DFT-LDA gives (Mg, Ta)-codoped t-Hf₀.₅Zr₀.₅O₂ (P42/nmc) with dopants on 3.12% and 6.25% of cation sites, respectively (fully relaxed Zr₁₅Hf₁₄Ta₂MgO₆₄ supercell, one special quasi-random structure) (remark: not checked against measurements) a computed E_g (counting any defect levels) of 3.90 eV. rev-vdW-DF2 with spin-orbit coupling gives a bilayer of MoSiGeN4 (N-Si-N-Mo-N-Ge-N from the bottom) in AbBcBbA CbBaBbC stacking (stacking listed bottom to top, anions in uppercase) (remark: not checked against measurements) a computed E_g of 0.85 eV. HSE06 on r²SCAN+rVV10 geometries gives polar orthorhombic (Pca21) ZrO2 ((101) film at 0% biaxial strain, uniform polarization reversal with the polar and spacer layers swapping roles) (remark: another path to the same state is lower) a computed E_g (at the transition state) of 6.06 eV. HSE06 on r²SCAN+rVV10 geometries gives calcium- and zirconium-codoped wurtzite GaN, with 8.33% and 8.33% of cation sites occupied, respectively (ε = +2% (biaxial), (0001) film, Ga₄₀Ca₄Zr₄N₄₈ SQS supercell, collective wurtzite-to-wurtzite inversion via the layered-hexagonal geometry) a computed E_g (at the transition state) of 2.53 eV. HSE06 on r²SCAN+rVV10 geometries predicts that the bilayer with HfS₂ below and PtSSe above, AbC BaC stacking, PtSSe layered Se-Pt-S from the bottom (bottom-up stacking notation, uppercase anions, strained into a commensurate 1×1 cell) (remark: not checked against measurements) has a computed E_g of 1.14 eV. HSE06 hybrid DFT predicts that Sc/H co-substituted polar orthorhombic HfO₂, Sc at 6.25% of the cation sublattice and H at 3.12% of the anion sublattice (fully relaxed Hf₃₀Sc₂O₆₂H₂ supercell, one special quasi-random structure) (remark: not checked against measurements) has a computed E_g (counting any defect levels) of 5.92 eV. HSE06 on r²SCAN+rVV10 geometries predicts that w-BeO:Zn with Zn at 25% of cation sites (stress-free, one Be₃₆Zn₁₂O₄₈ SQS, most favourable unconstrained ferroelectric reversal path identified in a cell of 48 f.u.) has a computed E_g (at the transition state) of 5.80 eV. HSE06 on r²SCAN+rVV10 geometries predicts that antipolar Pbca Hf₀.₅Zr₀.₅O₂ co-doped with 6.25% Sc on the cation sublattice and 3.12% H on the anion sublattice (fully relaxed Hf₁₅Zr₁₅Sc₂O₆₂H₂ supercell, one special quasi-random structure) (remark: not checked against measurements) has a computed E_g (counting any defect levels) of 5.54 eV. HSE06 on r²SCAN+rVV10 geometries predicts that tetragonal (P42/nmc) ZrO2 with Ga on 12.5% of the cation sites and compensating vacancies on 3.12% of the O sites (clamped to the polar phase's (001) plane at -2% biaxial strain, in its own lowest orientation, one quasi-random Zr28Ga4O62 cell) (remark: not checked against measurements; the tetragonal cell is distorted, and is tetragonal only on average) has a computed E_g (counting any defect levels) of 5.36 eV. DFT-LDA predicts that Li-Hf codoped zincblende AlN with 2.08% and 4.17% of the cations replaced, respectively (fully relaxed Al₄₅Hf₂LiN₄₈ supercell, one special quasi-random structure) (remark: the same calculation in HSE06 missed its lab check) has a computed E_g (counting any defect levels) of 1.87 eV. r²SCAN+rVV10 predicts that GaN, layered hexagonal, buckling suppressed by constraint, cation-site dopants Mg (16.7%) and Zr (16.7%) (+2% biaxial strain relative to the wurtzite phase's (0001) plane, one Ga₃₂Mg₈Zr₈N₄₈ SQS cell) (remark: the same calculation in HSE06 missed its lab check) has a computed E_g (counting any defect levels) of 1.66 eV. HSE06 on r²SCAN+rVV10 geometries predicts that rock salt AlN with Sr on 8.33% of the cation sites and Ti on 8.33% of the cation sites (stress-free, one quasi-random Al40Sr4Ti4N48 cell) (remark: this method missed its lab check) has a computed E_g (counting any defect levels) of 2.68 eV. DFT-LDA gives non-polar orthorhombic (Pbcn) HfO2 with Si on 3.12% of the cation sites and Ti on 3.12% of the cation sites (stress-free, one quasi-random Hf30SiTiO64 cell) (remark: not checked against measurements) a computed E_g (counting any defect levels) of 3.53 eV. HSE06 on r²SCAN+rVV10 geometries gives cation-codoped polar orthorhombic Hf₀.₅Zr₀.₅O₂ containing Ba (3.12% of cation sites) and W (3.12% of cation sites) (stress-free, one Hf₁₅Zr₁₅BaWO₆₄ SQS, most favourable unconstrained ferroelectric reversal path identified in a cell of 32 f.u.) a computed E_g (at the transition state) of 4.30 eV. DFT-LDA predicts that wurtzite GaN with Ca on 16.7% of the cation sites and Ti on 16.7% of the cation sites ((0001) film at 0% biaxial strain, one quasi-random Ga32Ca8Ti8N48 cell) (remark: the same calculation in HSE06 missed its lab check) has a computed E_g (counting any defect levels) of 1.44 eV. DD-PBE0 on r²SCAN+rVV10 geometries predicts that perovskite-type BaTiO₃ in which strontium replaces 4 of the barium atoms and hafnium replaces 4 of the titanium atoms in 8 formula units (P1, one SQS, σ_ij = 0) (remark: not checked against measurements) has a computed E_g of 4.41 eV.